Calculated properties

Crystal & Space group & Theory & Result \\
\hline
ZrCoCu(010) slab & Imma, no. 74 & DFT (r2SCAN) & specific surface energy 2.09 J/m^2 \\
HfZr$_{2}$N$_{4}$ & Pnma, no. 62 & hybrid DFT (HSE06) & theoretical E$_{g}$ 1.11 eV \\